Simulation summary

BiTeSe in C2/m, monoclinic
functional: r2SCAN+SOC
remark: The undoped crystal's own electrons and holes change the coefficient by 10 μV/K or more up to 10¹⁹ per cm³ at 600 K and up to 10²⁰ at 900 K, and the second set's often at heavier doping and lower temperature too. Those values hang on the gap, and on giving electrons and holes the same relaxation time. r2SCAN usually makes a gap too narrow. HSE06 gives these bands a gap of 0.33 eV
undoped conductivity over relaxation time (best conducting, 300 K): 0.030 ×10¹⁸ per Ω m s
undoped conductivity over relaxation time (best conducting, 600 K): 1.4 ×10¹⁸ per Ω m s
undoped conductivity over relaxation time (best conducting, 900 K): 6.4 ×10¹⁸ per Ω m s
undoped conductivity over relaxation time (second, 300 K): 0.021 ×10¹⁸ per Ω m s
undoped conductivity over relaxation time (second, 600 K): 0.75 ×10¹⁸ per Ω m s
undoped conductivity over relaxation time (second, 900 K): 3.2 ×10¹⁸ per Ω m s

ordered Mg0.5Hg0.25Zn0.25S in I-42m, tetragonal
functional: DFT-r2SCAN
largest Pockels coefficient: 4.20 pm/V
largest n3r: 49.8 pm/V
largest n3r over the permittivity along the field: 5.42 pm/V

LaMgInSe3 in Cmcm, orthorhombic
functional: r2SCAN+rVV10
remark: has imaginary modes; without LO-TO splitting
top optical phonon: 335 cm⁻¹

GaCrSbO6 in P42nm
functional: r2SCAN+U
rms displacement at 298 K (Ga, c): 0.053 Å
rms displacement at 298 K (Ga, perpendicular to c): 0.064 Å
rms displacement at 298 K (Cr, c): 0.048 Å
rms displacement at 298 K (Cr, perpendicular to c): 0.056 Å
rms displacement at 298 K (Sb, c): 0.047 Å
rms displacement at 298 K (Sb, perpendicular to c): 0.053 Å

In2TeSe in P-6m2, electrons
functional: r2SCAN+SOC
remark: The undoped crystal's own electrons and holes change the coefficient by 10 μV/K or more up to 10¹⁸ per cm³ at 600 K and up to 10¹⁹ at 900 K, and the second set's often at heavier doping and lower temperature too. Those values hang on the gap, and on giving electrons and holes the same relaxation time. r2SCAN usually makes a gap too narrow. HSE06 gives these bands a gap of 0.59 eV
Seebeck coefficient at 900 K (doping 1e+18 per cm³): -137 μV/K
Seebeck coefficient at 900 K (doping 1e+19 per cm³): -175 μV/K
Seebeck coefficient at 900 K (doping 1e+20 per cm³): -79 μV/K

ZnGa2Te4 in P-42m, electrons
functional: r2SCAN+SOC
remark: The undoped crystal's own electrons and holes change the coefficient by 10 μV/K or more up to 10¹⁸ per cm³ at 900 K, and the second set's often at heavier doping and lower temperature too. Those values hang on the gap, and on giving electrons and holes the same relaxation time. r2SCAN usually makes a gap too narrow. HSE06 gives these bands a gap of 1.08 eV
highest power factor over relaxation time (300 K): 6.6 ×10¹⁰ W/(m K² s)
highest power factor over relaxation time (600 K): 20 ×10¹⁰ W/(m K² s)
highest power factor over relaxation time (900 K): 38 ×10¹⁰ W/(m K² s)

BiMg2ScO6 in R3
functional: DFT-r2SCAN
strongest Raman line: 645 cm-1
strongest Raman line percent of area: 49
strongest Raman line efficiency: 1000 ×10⁻⁹ per cm per sr
total Raman efficiency: 2100 ×10⁻⁹ per cm per sr
mean electronic permittivity: 4.37

BaB6 in Pm-3m, cubic
functional: DFT-r2SCAN
mean on site force constant (Ba): 120 N/m
mean on site force constant (B): 326 N/m